Calculated properties

Calculations on the Sc_Ta defect (site 1 of 2) in W4NbTa3 [Pmmm] (16.7% Sc substitution) with WC yield a D(E) averaged from about 0.4 eV below to about 0.4 eV above E_F of 0.890 states/eV per atom.
With r²SCAN, we obtain for the neutral Ni_Zn defect in ZnNi4Mg [F-43m] (relative to the pure elements, supercell of 24 atoms) an E_form of 0.78 eV.
With MS-B86bl, we obtain for BaLaSi2 [Cmcm] a D(E) averaged from about 0.4 eV below to about 0.4 eV above E_F of 0.648 states/eV per atom.
With PBEsol, we obtain for the Sb_Si defect (site 1 of 6) in Ni2PdSi3 [P4mm] (1/24 substitution) a D(E) averaged from about 0.4 eV below to about 0.4 eV above E_F of 0.337 states/eV per atom.
With WC, we obtain for Zn3ScMg(001) surface [Cmcm] (thickness t = 4.3 Å) a vacuum work function of 4.02 eV.
Calculations on RhIr3(111) surface [Pm-3m] (thickness t = 8.8 Å) with r²SCAN yield a surface energy γ of 2.45 J m-2.
Calculations on RhIrLa2B2N2(001) surface [P-4m2] (thickness t = 7.5 Å) with HSE06 yield a vacuum work function of 1.82 eV.
With PBEsol, we obtain for Hf2Se3(010) surface [P21/m] (thickness t = 3.7 Å) a D(E) averaged from about 0.2 eV below to about 0.2 eV above E_F of 0.593 states/eV per atom.
With PBEsol, we obtain for the neutral V_Si defect (10-fold site) in Ni3ZrGe2Si2 [Pm] (32-atom supercell) (remark: doubtful: a label or description may not fit the structure that was computed) an average displacement of first-nearest-neighbor atoms away from the defect site of -0.217 Å.
Calculations on In4Ag(001) surface [I4/m] (thickness t = 4.9 Å) with r²SCAN (remark: doubtful) yield a vacuum work function of 4.22 eV.
With HSEsol+SOC, we obtain for KGeTe3(001) surface [P-1] (thickness t = 19.6 Å) an IP of 3.81 eV.
With PBEsol, we obtain for the Ir_Co defect in Al4CuCo2Ru [C2/m] (1/8 substitution) a D(E) averaged from about 0.4 eV below to about 0.4 eV above E_F of 0.396 states/eV per atom.
Calculations on the neutral V_Co defect (site 2 of 3) in NiCo6Si7 [C2/m] (28-atom supercell) with HSE06 yield a D(E) averaged from about 0.4 eV below to about 0.4 eV above E_F of 0.184 states/eV per atom, an electron spin polarization in an energy window around E_F of -9.94 %, a total magnetic moment per cell of 8.156 μ_B and a max. atomic spin moment m_s of 1.175 μ_B.
Calculations on the neutral Ti_Ir defect in InIr2Ti [P4/mmm] (32-atom supercell) with r²SCAN yield an average displacement of first-nearest-neighbor atoms away from the defect site of 0.015 Å and a maximum host-atom displacement of 0.130 Å.
Calculations on Al2CuNiRu(100) surface [I4mm] (thickness t = 4.4 Å) with PBEsol yield a vacuum work function of 4.20 eV.
With r2SCAN+D3(BJ)-ATM, we obtain for TiCdTeO6(11-20) surface [P312] (thickness t = 7.7 Å) a surface energy γ of 1.39 J m-2.
With r²SCAN, we obtain for FeMn2As(110) surface [F-43m] (thickness t = 4.0 Å) a magnetization M of 2.38 μB per atom.
With r2SCAN+rVV10, we obtain for Ti5Se4 [I4/m] a D(E) averaged from about 0.4 eV below to about 0.4 eV above E_F of 0.727 states/eV per atom.
With PBEsol, we obtain for the neutral V_Se defect (site 3 of 4) in a sheet of TaZr3Se8 (36-atom supercell) a D(E) averaged from about 0.4 eV below to about 0.4 eV above E_F of 0.337 states/eV per atom.
Calculations on the (100) surface of Cs2UO4 [I4/mmm] (6.6 Å film) with r2SCAN+D3(BJ)-ATM yield an IP of 3.16 eV.
With r²SCAN, we obtain for the neutral Bi_As defect in BiHgAs [P3m1] (27-atom supercell) a D(E) averaged from about 0.4 eV below to about 0.4 eV above E_F of 0.227 states/eV per atom.
Calculations on the Cd_Ag defect in AgCsTeS3 [P21/c] (1/4 substitution) with r2SCAN+rVV10 (remark: doubtful) yield a calculated largest E_g near the Fermi energy of 1.240 eV. Measurements on undoped AgCsTeS3 (β-KAgTeS3 type) find a band gap of 2.4 eV.
Calculations on the Ge_P defect in HgNaPO4 [Cmcm] (1/4 substitution) with HSE06 yield a calculated largest E_g near the Fermi energy of 2.126 eV, a calculated HOMO-LUMO energy gap ΔE_HL of 0.329 eV, a total magnetic moment per cell of 1 μ_B and a max. atomic spin moment m_s of 0.398 μ_B.
Calculations on rutile MgF2(100) surface (thickness t = 13.9 Å) with r2SCAN+D4 yield an IP of 9.97 eV.
With HSE06, we obtain for a sheet of MnNiS4 [C2/m] (1 layer) an IP of 5.99 eV.
With r²SCAN, we obtain for a neutral Sb vacancy (site 2 of 3) in Ga8PAs4Sb3 [R3m] (48-atom cell) an average displacement of first-nearest-neighbor atoms away from the defect site of -0.394 Å and a maximum host-atom displacement of 0.634 Å.
Calculations on the neutral V_Ta defect in Ru3Ta2 [I4/mmm] (25-atom supercell) with revTPSS (remark: doubtful: the average over energy may be far from the value at the Fermi level itself, and can even change the other way) yield a D(E) averaged from about 0.4 eV below to about 0.4 eV above E_F of 0.706 states/eV per atom.
Calculations on Cs2Ga2P2O [C2/m] with SevenNet-l3i5 (machine-learned potential) yield a θ_D from the mean sound velocity of 174.8 K.
Calculations on the neutral V_P defect in BSiPN4 [R3] (49-atom supercell) with r²SCAN yield a total magnetic moment per cell of 1 μ_B and a max. atomic spin moment m_s of 0.167 μ_B.
Calculations on the Au_Ag defect (14-fold site) in Zn3Ag4 [P6/mmm] (6.25% Au substitution) with r²SCAN (remark: doubtful: the cells may differ in a second way, such as a distortion that only some of them made, so their differences needn't come from the stated change) yield a D(E) averaged from about 0.4 eV below to about 0.4 eV above E_F of 0.296 states/eV per atom.
Calculations on the neutral V_S defect in Zn3STe2 [P63mc] (relative to the pure elements, supercell of 36 atoms) with r²SCAN yield an E_form of 3.38 eV.
With GAM, we obtain for Pb2Tl2Se3(110) surface [C2/m] (thickness t = 12.4 Å) an IP of 4.38 eV.